First-principles data

Cu3VSe2S2 in Cmm2 by HSE06 with spin-orbit coupling where it matters, averaged at 300 K, over all directions -> avg. mh* at the HSE06 level 0.73 m0
cadmium zinc oxide Cd2ZnO3 in Imm2 by HSE06 with spin-orbit coupling where it matters, averaged at 300 K, over all directions -> avg. mh* at the HSE06 level 1.68 m0
ordered Cd0.5Zn0.5SiP2 in I-4 by HSE06 with spin-orbit coupling where it matters, averaged at 300 K, over all directions -> avg. mh* at the HSE06 level 0.58 m0
NaGaTe2 in I4/mcm by HSE06 with spin-orbit coupling where it matters, averaged at 300 K, over all directions -> avg. mh* at the HSE06 level 0.54 m0
Cs2PSe5 in P-1 by HSE06 with spin-orbit coupling where it matters, averaged at 300 K -> avg. mh* at the HSE06 level 2.48 m0
silver magnesium gallium sulfide AgMg2GaS4 in I-42m, carriers: holes by HSE06 with spin-orbit coupling where it matters, averaged at 300 K, over all directions -> avg. mh* at the HSE06 level 2.77 m0
GeAs2S6 in R3 by HSE06 with spin-orbit coupling where it matters, averaged at 300 K, over all directions -> avg. mh* at the HSE06 level 1.62 m0
barium praseodymium indium selenide Ba2PrInSe5 in Cmc21 by HSE06 with spin-orbit coupling where it matters, averaged at 300 K (remark: without spin-orbit coupling) -> avg. mh* at the HSE06 level 0.88 m0